Relaxed structures from a DFT study of interstitial Na at the C core of the basal 90° Shockley partial in SiC (P63mc)

They can include metastable forms and reference structures, such as a clean host or a free molecule. Learned potentials proposed many of the starting structures, and made any amorphous part.

The defect in the dipole's cell (C448NaSi448, charge +1), relaxed in r2SCAN:
897
Lattice="19.5304 -20.1947 -1.4829 17.7455 20.1947 1.5496 0 0 12.3107" pbc="T T T"
C 7.01 -2.984 -0.102
Si 5.324 -2.297 -0.077
C 19.101 -17.975 -0.009
Si 20.898 -17.354 -0.002
C 20.991 -15.46 0.014
C 15.69 -15.423 -0.001
Si 17.462 -14.801 0.008
Si 22.783 -14.833 0.018
C 17.5 -12.908 0.024
C 22.82 -12.928 0.036
Si 15.736 -12.273 0.02
Si 21.043 -12.289 0.033
Si 26.398 -12.305 0.048
C 10.431 -10.41 0.021
C 15.735 -10.393 0.033
C 21.053 -10.395 0.046
Si 13.961 -9.773 0.03
Si 19.271 -9.761 0.043
C 8.647 -7.956 -0.003
C 13.936 -7.893 0.041
Si 10.416 -7.351 0.025
C 10.407 -5.499 0.04
C 31.802 -5.315 0.036
Si 6.931 -4.866 -0.038
Si 28.173 -4.573 0.041
C 33.719 -2.813 0.011
C 28.163 -2.601 0.008
Si 31.953 -2.149 -0.009
C 26.402 -10.393 0.056
Si 24.62 -9.746 0.055
C 19.248 -7.865 0.056
C 24.613 -7.832 0.067
C 29.969 -7.819 0.055
Si 15.694 -7.257 0.05
Si 21.02 -7.232 0.064
Si 26.396 -7.175 0.069
C 15.642 -5.373 0.068
C 20.966 -5.341 0.082
C 26.379 -5.256 0.083
Si 12.14 -4.818 0.06
Si 17.392 -4.729 0.077
Si 22.735 -4.694 0.093
C 12.097 -2.937 0.093
C 17.284 -2.837 0.096
C 22.621 -2.801 0.121
Si 10.342 -2.412 0.106
Si 15.495 -2.22 0.093
Si 20.795 -2.19 0.11
Si 26.222 -2.075 0.134
C 15.302 -0.332 0.105
C 20.583 -0.306 0.128
Si 13.505 0.288 0.12
Si 18.782 0.321 0.11
Si 24.05 0.368 0.193
C 25.842 -0.221 0.302
C 9.984 -0.574 0.369
C 8.453 -0.549 1.037
C 29.614 -0.194 1.312
Si 7.884 -2.393 1.417
Si 4.766 0.168 1.417
Si 31.402 0.388 1.438
Si 6.925 2.827 1.395
Si 18.24 -17.335 1.53
C 18.331 -15.444 1.545
Si 14.833 -14.773 1.539
Si 7.766 -7.367 1.529
C 7.779 -5.516 1.504
C 4.396 -2.928 1.462
C 30.988 -2.758 1.541
Si 2.68 -2.261 1.485
Si 34.651 -2.189 1.543
Si 29.2 -2.049 1.508
C 2.939 -0.364 1.485
C 34.866 -0.294 1.508
Si 36.665 0.328 1.529
C 4.986 2.138 1.479
C 31.584 2.277 1.509
Si 33.356 2.884 1.528
Si 28.168 3.024 1.53
C 6.862 4.7 1.501
C 28.183 4.872 1.545
Si 29.951 5.455 1.545
C 12.212 9.79 1.549
Si 10.434 10.449 1.544
C 15.792 12.307 1.537
C 21.094 12.271 1.543
Si 17.575 12.922 1.537
Si 22.868 12.868 1.54
Si 12.237 12.978 1.534
C 22.902 14.746 1.52
C 17.628 14.814 1.521
Si 19.415 15.431 1.518
Si 14.085 15.484 1.516
C 19.529 17.331 1.498
Si 17.789 17.984 1.498
Si 20.112 -14.816 1.553
C 14.858 -12.89 1.556
C 20.154 -12.918 1.568
C 25.497 -12.943 1.581
Si 13.092 -12.265 1.554
Si 18.383 -12.283 1.566
Si 23.716 -12.295 1.577
C 13.086 -10.397 1.566
C 18.388 -10.395 1.578
C 23.727 -10.392 1.59
Si 11.311 -9.796 1.564
Si 16.612 -9.763 1.575
Si 21.942 -9.756 1.588
Si 27.294 -9.74 1.598
C 11.294 -7.929 1.571
C 16.585 -7.873 1.588
C 21.926 -7.853 1.601
C 27.293 -7.816 1.605
Si 13.05 -7.289 1.583
Si 18.35 -7.243 1.597
Si 23.704 -7.21 1.608
Si 29.076 -7.166 1.594
C 13.013 -5.413 1.603
C 18.293 -5.356 1.615
C 23.662 -5.312 1.626
C 29.086 -5.234 1.582
Si 9.535 -4.909 1.578
Si 14.754 -4.751 1.611
Si 20.053 -4.716 1.624
Si 30.915 -4.658 1.572
Si 25.442 -4.645 1.632
C 9.551 -3.076 1.615
C 14.665 -2.86 1.634
C 19.937 -2.823 1.646
Si 12.893 -2.26 1.635
Si 18.131 -2.203 1.639
C 10.609 2.125 1.583
C 15.957 2.204 1.626
C 21.257 2.226 1.638
C 26.434 2.39 1.639
Si 12.378 2.805 1.601
Si 17.719 2.837 1.625
Si 22.995 2.874 1.642
C 12.278 4.701 1.586
C 17.629 4.726 1.602
C 22.929 4.758 1.609
Si 8.675 5.326 1.553
Si 14.056 5.349 1.588
Si 19.392 5.362 1.602
Si 24.67 5.43 1.596
C 8.653 7.241 1.552
C 14.01 7.252 1.573
C 19.346 7.253 1.582
C 24.648 7.3 1.578
C 29.957 7.325 1.562
Si 12.224 7.884 1.562
Si 17.567 7.877 1.576
Si 22.873 7.887 1.58
Si 28.184 7.926 1.563
C 17.55 9.767 1.559
C 22.857 9.759 1.564
Si 15.777 10.407 1.553
Si 21.088 10.385 1.56
Si 26.399 10.377 1.561
C 25.349 -2.747 1.669
Si 23.487 -2.158 1.666
C 12.71 -0.367 1.671
C 17.934 -0.318 1.651
C 23.222 -0.281 1.717
Si 10.939 0.225 1.725
Si 16.13 0.311 1.652
Si 21.425 0.336 1.673
Si 26.624 0.545 1.884
Si 8.419 0.185 2.813
Si 28.828 0.551 2.815
C 6.961 -3.061 2.932
Si 6.918 -4.905 3.022
Si 5.241 -2.452 3.045
C 32.227 -0.262 2.99
Si 2.038 0.299 3.009
Si 34.023 0.348 3.04
C 2.237 2.193 3.018
C 7.966 2.204 2.966
C 29.009 2.397 3.048
Si 4.038 2.825 3.023
C 4.143 4.715 3.038
Si 5.946 5.342 3.039
Si 22.044 15.373 3.048
C 16.874 17.354 3.037
C 19.098 -17.978 3.069
Si 20.893 -17.355 3.079
C 20.99 -15.461 3.089
C 15.691 -15.423 3.076
Si 17.463 -14.802 3.086
Si 22.781 -14.83 3.097
C 17.501 -12.909 3.101
C 22.82 -12.926 3.112
Si 15.737 -12.273 3.098
Si 21.043 -12.289 3.11
Si 26.397 -12.305 3.128
C 10.429 -10.409 3.099
C 15.735 -10.393 3.111
C 21.053 -10.395 3.123
C 26.401 -10.393 3.133
Si 13.961 -9.772 3.108
Si 19.272 -9.761 3.121
Si 24.619 -9.746 3.132
C 8.644 -7.948 3.081
C 13.937 -7.892 3.12
C 19.249 -7.865 3.134
C 24.613 -7.832 3.144
C 29.969 -7.82 3.134
Si 10.41 -7.334 3.11
Si 15.694 -7.256 3.129
Si 21.02 -7.232 3.142
Si 26.396 -7.175 3.147
C 10.393 -5.473 3.128
C 15.642 -5.372 3.148
C 31.803 -5.316 3.114
Si 12.126 -4.794 3.137
Si 28.173 -4.573 3.119
C 33.721 -2.814 3.087
C 28.163 -2.601 3.085
Si 10.301 -2.328 3.149
Si 31.954 -2.149 3.067
Na 6.171 1.229 3.055
C 34.202 2.239 3.065
Si 9.714 2.809 3.106
Si 30.766 2.947 3.055
C 9.601 4.704 3.104
C 14.957 4.718 3.137
C 20.286 4.734 3.147
C 25.552 4.832 3.137
C 30.814 4.82 3.08
Si 11.379 5.348 3.119
Si 16.729 5.355 3.137
Si 22.04 5.377 3.144
Si 27.305 5.469 3.094
C 11.338 7.254 3.104
C 16.682 7.252 3.118
C 22.001 7.262 3.122
C 27.3 7.33 3.101
Si 9.551 7.888 3.092
Si 14.898 7.879 3.112
Si 20.225 7.875 3.118
Si 25.524 7.911 3.113
C 9.543 9.801 3.084
C 14.884 9.776 3.095
C 20.206 9.758 3.101
C 25.513 9.773 3.105
Si 13.108 10.423 3.089
Si 18.436 10.393 3.096
Si 23.737 10.375 3.1
C 23.735 12.247 3.084
C 13.121 12.332 3.075
C 18.446 12.287 3.079
Si 14.912 12.942 3.073
Si 20.222 12.895 3.079
C 14.962 14.838 3.058
C 20.266 14.781 3.06
Si 16.761 15.455 3.057
C 20.966 -5.341 3.16
C 26.379 -5.256 3.161
Si 17.392 -4.728 3.157
Si 22.736 -4.694 3.171
C 12.062 -2.902 3.167
C 17.281 -2.835 3.177
C 22.621 -2.801 3.2
Si 15.489 -2.217 3.179
Si 20.795 -2.189 3.189
Si 26.222 -2.075 3.212
C 15.282 -0.33 3.205
C 20.583 -0.306 3.208
Si 13.471 0.29 3.231
Si 18.781 0.321 3.192
C 13.275 2.184 3.169
C 18.617 2.213 3.17
C 23.873 2.258 3.188
Si 15.049 2.826 3.163
Si 20.368 2.848 3.172
Si 25.574 2.97 3.175
C 5.54 -0.659 3.25
C 10.102 -0.428 3.253
Si 24.05 0.368 3.27
C 25.843 -0.221 3.379
C 7.169 -0.561 4.009
C 29.616 -0.194 4.389
Si 7.689 -2.383 4.477
Si 31.404 0.388 4.515
C 17.982 19.879 4.548
Si 18.24 -17.336 4.61
C 23.666 -15.476 4.632
C 18.331 -15.445 4.623
Si 14.834 -14.774 4.617
Si 20.112 -14.817 4.631
C 14.858 -12.89 4.634
C 20.154 -12.918 4.646
Si 13.092 -12.265 4.631
Si 18.384 -12.284 4.643
C 13.086 -10.397 4.642
Si 11.311 -9.794 4.639
C 11.295 -7.928 4.644
Si 7.762 -7.351 4.614
C 7.76 -5.489 4.593
Si 9.499 -4.841 4.643
Si 30.915 -4.658 4.65
C 4.359 -2.975 4.598
C 30.989 -2.758 4.619
Si 2.65 -2.271 4.575
Si 34.649 -2.19 4.621
Si 29.201 -2.049 4.586
C 2.802 -0.366 4.57
C 34.862 -0.295 4.586
Si 4.564 0.186 4.642
Si 36.659 0.325 4.608
C 4.93 2.158 4.573
C 31.585 2.276 4.587
Si 6.898 2.874 4.604
Si 33.358 2.883 4.605
Si 28.168 3.023 4.608
C 6.854 4.728 4.583
C 28.183 4.872 4.623
Si 8.674 5.328 4.633
Si 29.951 5.455 4.623
C 8.653 7.243 4.63
C 29.957 7.325 4.64
Si 12.222 7.881 4.647
Si 28.183 7.926 4.641
C 12.211 9.789 4.632
C 17.549 9.764 4.638
C 22.856 9.759 4.643
Si 10.433 10.448 4.625
Si 15.776 10.405 4.632
Si 21.085 10.38 4.638
Si 26.398 10.382 4.643
C 15.79 12.305 4.616
C 21.087 12.264 4.622
Si 17.572 12.918 4.616
Si 22.859 12.859 4.62
Si 12.237 12.978 4.612
C 22.882 14.732 4.603
C 17.623 14.81 4.599
Si 19.41 15.419 4.598
Si 14.086 15.483 4.593
C 19.52 17.318 4.576
Si 17.782 17.98 4.572
C 25.493 -12.937 4.661
Si 23.713 -12.292 4.656
C 18.388 -10.395 4.656
C 23.725 -10.39 4.667
Si 16.613 -9.763 4.653
Si 21.941 -9.756 4.666
Si 27.293 -9.742 4.676
C 16.586 -7.873 4.666
C 21.926 -7.853 4.679
C 27.293 -7.817 4.682
Si 13.048 -7.284 4.656
Si 18.35 -7.243 4.675
Si 23.704 -7.21 4.686
Si 29.075 -7.167 4.672
C 13.007 -5.405 4.673
C 18.293 -5.355 4.693
C 23.663 -5.312 4.704
C 29.086 -5.234 4.66
Si 14.746 -4.745 4.687
Si 20.053 -4.715 4.702
Si 25.442 -4.645 4.71
C 9.454 -2.94 4.666
C 14.642 -2.851 4.711
C 19.936 -2.823 4.724
C 25.35 -2.747 4.747
Si 12.858 -2.246 4.718
Si 18.129 -2.202 4.719
Si 23.487 -2.158 4.744
C 17.931 -0.316 4.732
Si 16.124 0.312 4.738
C 10.56 2.135 4.702
C 15.956 2.205 4.708
C 21.258 2.227 4.716
C 26.434 2.39 4.717
Si 12.351 2.793 4.707
Si 17.718 2.837 4.705
Si 22.995 2.874 4.72
C 12.267 4.693 4.669
C 17.628 4.725 4.682
C 22.929 4.758 4.687
Si 14.048 5.344 4.673
Si 19.392 5.361 4.681
Si 24.67 5.43 4.674
C 14.006 7.248 4.653
C 19.346 7.252 4.66
C 24.648 7.3 4.656
Si 17.566 7.875 4.655
Si 22.873 7.888 4.658
C 12.579 -0.363 4.789
C 23.223 -0.281 4.795
Si 21.426 0.336 4.751
Si 10.715 0.234 4.851
Si 26.625 0.545 4.961
Si 7.16 0.207 5.83
Si 28.83 0.551 5.892
Si 6.896 -4.876 6.121
C 6.929 -3.01 6.067
Si 5.24 -2.314 6.124
Si 31.954 -2.149 6.146
C 5.405 -0.407 6.148
C 32.227 -0.262 6.069
Si 1.994 0.305 6.115
Si 34.022 0.348 6.121
C 7.67 2.095 6.079
C 2.229 2.197 6.1
C 34.203 2.238 6.144
C 29.01 2.397 6.126
Si 4.045 2.821 6.108
Si 30.767 2.946 6.132
Si 5.935 5.352 6.133
C 14.961 14.837 6.136
C 20.252 14.768 6.144
Si 16.759 15.454 6.136
C 16.872 17.354 6.117
C 19.096 -17.976 6.151
Si 20.893 -17.351 6.161
C 20.988 -15.458 6.169
C 15.691 -15.423 6.154
Si 17.464 -14.802 6.164
Si 22.779 -14.829 6.177
C 17.501 -12.909 6.179
C 22.819 -12.926 6.191
Si 15.737 -12.273 6.175
Si 21.043 -12.289 6.189
Si 26.395 -12.307 6.208
C 10.428 -10.408 6.174
C 15.735 -10.393 6.188
C 21.052 -10.395 6.201
C 26.401 -10.394 6.212
Si 13.961 -9.771 6.183
Si 19.272 -9.761 6.198
Si 24.619 -9.747 6.211
C 8.642 -7.945 6.157
C 13.936 -7.89 6.193
C 19.249 -7.865 6.212
C 24.613 -7.832 6.222
C 29.969 -7.822 6.212
Si 10.406 -7.327 6.171
Si 15.693 -7.254 6.205
Si 21.02 -7.232 6.22
Si 26.396 -7.176 6.225
C 10.383 -5.461 6.176
C 15.638 -5.37 6.222
C 20.967 -5.341 6.238
C 26.379 -5.256 6.238
C 31.802 -5.316 6.192
Si 12.12 -4.796 6.21
Si 17.389 -4.726 6.233
Si 22.736 -4.694 6.248
Si 28.173 -4.573 6.197
C 12.044 -2.908 6.238
C 33.72 -2.813 6.166
C 28.164 -2.601 6.163
C 18.618 2.214 6.247
Si 9.565 2.689 6.204
Si 15.042 2.822 6.243
Si 20.369 2.848 6.249
C 9.538 4.63 6.186
C 14.953 4.713 6.216
C 20.286 4.734 6.225
C 25.552 4.832 6.214
C 30.815 4.82 6.158
Si 11.34 5.305 6.2
Si 16.726 5.353 6.216
Si 22.04 5.377 6.221
Si 27.305 5.469 6.171
C 11.32 7.227 6.182
C 16.68 7.25 6.197
C 22.001 7.262 6.2
C 27.299 7.33 6.178
Si 9.542 7.88 6.174
Si 14.896 7.876 6.191
Si 20.225 7.874 6.197
Si 25.524 7.912 6.19
C 9.54 9.796 6.164
C 14.883 9.773 6.174
C 20.205 9.756 6.18
C 25.512 9.773 6.183
Si 13.107 10.422 6.169
Si 18.433 10.39 6.175
Si 23.738 10.377 6.179
C 13.12 12.331 6.154
C 18.441 12.282 6.158
C 23.735 12.25 6.164
Si 14.911 12.942 6.152
Si 20.214 12.887 6.159
Si 22.027 15.349 6.156
C 17.274 -2.834 6.253
C 22.621 -2.801 6.277
Si 10.274 -2.355 6.251
Si 15.478 -2.215 6.253
Si 20.796 -2.189 6.266
Si 26.223 -2.075 6.289
C 15.257 -0.329 6.277
C 20.584 -0.306 6.285
Si 13.43 0.285 6.31
Si 18.781 0.322 6.269
Si 24.052 0.368 6.348
C 13.268 2.179 6.253
C 23.874 2.258 6.265
Si 25.575 2.97 6.253
C 9.829 -0.523 6.495
C 25.844 -0.221 6.457
C 8.227 -0.56 7.121
C 29.616 -0.194 7.467
Si 7.848 -2.395 7.555
C 2.845 -0.335 7.65
Si 31.404 0.388 7.594
C 4.917 2.176 7.641
Si 6.762 2.775 7.622
C 17.953 19.88 7.645
Si 18.241 -17.334 7.691
C 23.661 -15.475 7.716
C 18.331 -15.444 7.703
Si 14.834 -14.773 7.694
Si 20.113 -14.816 7.712
C 14.858 -12.89 7.711
C 20.154 -12.918 7.725
C 25.493 -12.944 7.739
Si 13.092 -12.264 7.708
Si 18.384 -12.284 7.721
Si 23.715 -12.296 7.735
C 13.085 -10.396 7.719
C 18.388 -10.395 7.733
C 23.726 -10.393 7.746
Si 11.31 -9.793 7.712
Si 16.612 -9.763 7.73
Si 21.941 -9.757 7.744
C 11.292 -7.924 7.712
C 16.585 -7.873 7.742
Si 7.76 -7.353 7.691
Si 13.047 -7.286 7.73
Si 29.075 -7.167 7.749
C 7.765 -5.494 7.668
C 13.005 -5.41 7.746
C 29.086 -5.234 7.738
Si 9.524 -4.896 7.73
Si 30.915 -4.658 7.728
C 4.379 -2.913 7.663
C 30.989 -2.758 7.697
Si 2.662 -2.237 7.657
Si 34.646 -2.189 7.704
Si 29.2 -2.049 7.663
C 34.856 -0.295 7.671
Si 4.642 0.285 7.657
Si 36.649 0.328 7.699
C 31.586 2.277 7.665
Si 33.358 2.883 7.684
Si 28.169 3.023 7.685
C 6.822 4.68 7.659
C 12.25 4.677 7.745
C 28.183 4.872 7.7
Si 8.636 5.293 7.712
Si 14.037 5.335 7.748
Si 29.951 5.455 7.7
C 8.642 7.223 7.708
C 14 7.242 7.73
C 19.346 7.252 7.739
C 24.648 7.3 7.733
C 29.956 7.326 7.717
Si 12.213 7.869 7.722
Si 17.566 7.874 7.734
Si 22.874 7.888 7.735
Si 28.182 7.927 7.718
C 12.208 9.781 7.707
C 17.549 9.764 7.717
C 22.856 9.759 7.721
Si 10.432 10.445 7.702
Si 15.776 10.404 7.71
Si 21.085 10.381 7.717
Si 26.397 10.383 7.719
C 15.789 12.305 7.694
C 21.087 12.263 7.701
Si 17.571 12.918 7.694
Si 22.86 12.857 7.704
Si 12.236 12.977 7.69
C 22.881 14.723 7.693
C 17.62 14.811 7.68
Si 19.405 15.424 7.683
Si 14.085 15.483 7.672
C 19.509 17.322 7.671
Si 17.772 17.981 7.66
Si 27.293 -9.743 7.754
C 21.926 -7.854 7.757
C 27.293 -7.817 7.76
Si 18.35 -7.243 7.751
Si 23.704 -7.21 7.764
C 18.292 -5.355 7.768
C 23.663 -5.313 7.782
Si 14.743 -4.746 7.762
Si 20.052 -4.715 7.779
Si 25.442 -4.646 7.787
C 9.53 -3.058 7.77
C 14.637 -2.853 7.784
C 19.934 -2.823 7.8
C 25.35 -2.747 7.824
Si 12.849 -2.253 7.791
Si 18.127 -2.202 7.793
Si 23.488 -2.158 7.821
C 17.927 -0.317 7.805
Si 16.117 0.31 7.807
Si 21.428 0.336 7.828
C 10.52 2.097 7.774
C 15.956 2.203 7.783
C 21.259 2.227 7.793
C 26.434 2.39 7.794
Si 12.322 2.777 7.776
Si 17.718 2.836 7.781
Si 22.996 2.874 7.797
C 17.628 4.724 7.759
C 22.93 4.758 7.764
Si 19.391 5.361 7.759
Si 24.671 5.43 7.752
C 12.555 -0.37 7.865
C 23.225 -0.281 7.872
Si 10.678 0.198 7.962
Si 26.625 0.545 8.039
Si 7.45 0.208 8.879
Si 28.829 0.551 8.97
C 6.99 -2.979 9.131
C 5.581 -0.374 9.107
C 32.225 -0.262 9.149
C 7.685 2.103 9.121
C 19.101 -17.974 9.232
Si 20.9 -17.352 9.241
C 15.69 -15.422 9.231
Si 17.463 -14.801 9.242
C 8.644 -7.949 9.233
Si 6.92 -4.858 9.194
C 33.718 -2.813 9.246
C 28.163 -2.601 9.241
Si 5.303 -2.273 9.164
Si 31.953 -2.149 9.225
Si 2.026 0.311 9.186
Si 34.02 0.349 9.203
C 2.233 2.204 9.184
C 34.202 2.239 9.224
C 29.01 2.397 9.204
Si 4.047 2.825 9.182
Si 30.767 2.947 9.21
C 30.814 4.82 9.235
Si 5.934 5.338 9.203
Si 27.305 5.469 9.249
Si 9.539 7.872 9.248
C 9.539 9.792 9.24
Si 13.106 10.419 9.244
C 23.736 12.246 9.244
C 13.12 12.329 9.231
C 18.446 12.288 9.236
Si 14.911 12.942 9.23
Si 20.221 12.898 9.236
C 14.96 14.838 9.215
C 20.263 14.784 9.223
Si 22.039 15.388 9.224
Si 16.758 15.456 9.216
C 16.868 17.354 9.202
C 20.99 -15.459 9.252
Si 22.782 -14.835 9.259
C 17.5 -12.908 9.257
C 22.82 -12.929 9.273
Si 15.736 -12.273 9.253
Si 21.044 -12.29 9.268
Si 26.396 -12.309 9.283
C 10.43 -10.408 9.251
C 15.735 -10.393 9.265
C 21.053 -10.395 9.279
C 26.401 -10.395 9.289
Si 13.961 -9.772 9.26
Si 19.272 -9.761 9.276
Si 24.619 -9.748 9.288
C 13.935 -7.892 9.269
C 19.248 -7.865 9.289
C 24.614 -7.832 9.3
C 29.969 -7.821 9.288
Si 10.413 -7.346 9.255
Si 15.693 -7.255 9.281
Si 21.02 -7.232 9.297
Si 26.396 -7.176 9.302
C 10.399 -5.493 9.266
C 15.639 -5.371 9.298
C 20.966 -5.342 9.315
C 26.379 -5.256 9.316
C 31.802 -5.316 9.27
Si 12.13 -4.811 9.291
Si 17.389 -4.727 9.309
Si 22.736 -4.695 9.325
Si 28.173 -4.573 9.274
C 12.072 -2.925 9.326
C 17.275 -2.835 9.327
Si 10.307 -2.397 9.341
Si 15.48 -2.217 9.326
Si 20.796 -2.189 9.342
C 15.26 -0.331 9.348
Si 18.785 0.321 9.341
C 13.264 2.174 9.318
C 18.621 2.213 9.322
C 23.873 2.258 9.343
Si 9.558 2.697 9.271
Si 15.04 2.82 9.314
Si 20.37 2.848 9.326
Si 25.575 2.97 9.331
C 9.538 4.629 9.263
C 14.95 4.711 9.291
C 20.287 4.734 9.301
C 25.552 4.832 9.292
Si 11.335 5.303 9.276
Si 16.724 5.352 9.292
Si 22.04 5.377 9.299
C 11.318 7.224 9.261
C 16.678 7.25 9.274
C 22.001 7.262 9.277
C 27.299 7.33 9.255
Si 14.894 7.874 9.266
Si 20.225 7.875 9.275
Si 25.524 7.911 9.267
C 14.883 9.772 9.251
C 20.206 9.758 9.259
C 25.513 9.772 9.259
Si 18.436 10.394 9.252
Si 23.738 10.375 9.258
C 22.621 -2.802 9.354
Si 26.223 -2.075 9.367
C 20.586 -0.306 9.359
Si 13.433 0.281 9.376
Si 24.051 0.368 9.426
C 25.844 -0.221 9.535
C 9.885 -0.561 9.615
C 8.301 -0.556 10.292
C 29.613 -0.193 10.545
Si 7.882 -2.392 10.648
C 7.772 -5.495 10.744
C 4.417 -2.896 10.713
Si 2.692 -2.233 10.721
Si 29.199 -2.049 10.741
C 2.922 -0.334 10.704
Si 4.753 0.277 10.669
Si 31.401 0.388 10.672
C 4.95 2.169 10.707
C 31.584 2.277 10.743
Si 6.791 2.77 10.67
C 6.832 4.677 10.734
C 19.52 17.332 10.747
Si 17.78 17.985 10.739
C 17.972 19.883 10.725
Si 18.239 -17.333 10.766
C 18.33 -15.443 10.78
Si 14.834 -14.773 10.772
Si 20.111 -14.815 10.789
C 14.858 -12.89 10.789
C 20.153 -12.917 10.803
C 25.496 -12.945 10.816
Si 13.093 -12.266 10.786
Si 18.383 -12.283 10.799
Si 23.716 -12.295 10.812
C 13.087 -10.398 10.797
C 18.388 -10.395 10.811
C 23.727 -10.392 10.824
Si 11.312 -9.799 10.793
Si 16.612 -9.763 10.807
Si 21.942 -9.757 10.821
Si 27.293 -9.742 10.83
C 11.297 -7.935 10.796
C 16.584 -7.873 10.82
C 21.926 -7.854 10.834
C 27.293 -7.817 10.838
Si 7.763 -7.355 10.766
Si 13.05 -7.293 10.81
Si 18.349 -7.243 10.829
Si 23.704 -7.21 10.841
Si 29.075 -7.166 10.826
C 13.014 -5.419 10.827
C 18.292 -5.356 10.845
C 29.085 -5.234 10.815
Si 9.535 -4.912 10.811
Si 14.75 -4.751 10.841
Si 30.914 -4.658 10.805
C 30.987 -2.758 10.775
Si 34.649 -2.188 10.781
C 34.864 -0.294 10.75
Si 36.664 0.329 10.775
C 10.542 2.09 10.837
Si 12.336 2.778 10.844
Si 33.356 2.884 10.762
Si 28.168 3.023 10.763
C 12.257 4.679 10.82
C 17.63 4.725 10.834
C 22.929 4.758 10.842
C 28.183 4.872 10.778
Si 8.643 5.296 10.787
Si 14.041 5.338 10.823
Si 19.393 5.362 10.835
Si 24.67 5.429 10.829
Si 29.951 5.455 10.778
C 8.644 7.225 10.786
C 14.002 7.243 10.807
C 19.346 7.253 10.816
C 24.648 7.299 10.81
C 29.957 7.326 10.794
Si 12.215 7.872 10.797
Si 17.567 7.876 10.809
Si 22.873 7.887 10.813
Si 28.183 7.927 10.795
C 12.209 9.783 10.783
C 17.55 9.766 10.793
C 22.856 9.758 10.799
Si 10.432 10.445 10.777
Si 15.777 10.406 10.786
Si 21.088 10.385 10.794
Si 26.397 10.381 10.796
C 15.792 12.307 10.771
C 21.093 12.271 10.777
Si 17.574 12.922 10.772
Si 22.866 12.871 10.777
Si 12.236 12.977 10.767
C 22.896 14.747 10.76
C 17.626 14.815 10.758
Si 19.412 15.434 10.758
Si 14.084 15.484 10.75
C 23.662 -5.312 10.859
Si 20.053 -4.716 10.856
Si 25.442 -4.645 10.865
C 9.553 -3.079 10.858
C 14.655 -2.857 10.864
C 19.936 -2.823 10.877
C 25.349 -2.747 10.902
Si 12.874 -2.259 10.872
Si 18.131 -2.203 10.868
Si 23.487 -2.158 10.898
C 12.601 -0.372 10.943
C 17.938 -0.318 10.876
C 23.223 -0.281 10.95
Si 16.135 0.31 10.873
Si 21.426 0.335 10.905
C 15.962 2.203 10.853
C 21.258 2.226 10.871
C 26.434 2.39 10.872
Si 17.721 2.837 10.855
Si 22.995 2.874 10.875
Si 10.737 0.185 11.046
Si 26.624 0.545 11.118
Si 7.532 0.215 11.981
Si 28.828 0.552 12.048
C 5.646 -0.398 12.174
C 32.225 -0.262 12.225
Si 2.072 0.304 12.246
C 7.741 2.115 12.174
Si 34.02 0.35 12.277
C 2.254 2.195 12.262
C 34.201 2.24 12.3
C 29.009 2.398 12.281
Si 9.612 2.714 12.335
Si 4.076 2.802 12.255
Si 30.766 2.947 12.288
C 9.556 4.642 12.338
C 4.146 4.704 12.281
C 30.814 4.82 12.313
Si 5.944 5.339 12.273
Si 27.306 5.469 12.327
C 11.324 7.233 12.338
C 16.682 7.253 12.35
C 27.3 7.33 12.333
Si 9.544 7.88 12.322
Si 14.898 7.878 12.342
Si 25.524 7.91 12.345
C 9.541 9.797 12.316
C 14.884 9.775 12.326
C 20.207 9.76 12.335
C 25.513 9.771 12.336
Si 13.108 10.423 12.319
Si 18.437 10.396 12.329
Si 23.739 10.376 12.334
C 23.737 12.249 12.317
C 13.121 12.332 12.307
C 18.45 12.291 12.313
Si 14.912 12.943 12.306
Si 20.226 12.903 12.312
C 14.961 14.839 12.292
C 20.275 14.792 12.296
Si 22.055 15.4 12.29
Si 16.76 15.457 12.292
C 16.871 17.356 12.277
C 13.292 2.182 12.384
C 18.618 2.213 12.4
C 23.873 2.258 12.421
Si 15.056 2.828 12.386
Si 20.369 2.848 12.404
Si 25.574 2.97 12.408
C 14.96 4.718 12.366
C 20.286 4.734 12.379
C 25.552 4.832 12.37
Si 11.352 5.315 12.351
Si 16.73 5.356 12.368
Si 22.04 5.377 12.376
C 22.001 7.262 12.355
Si 20.225 7.877 12.352
C 18.003 19.881 13.795
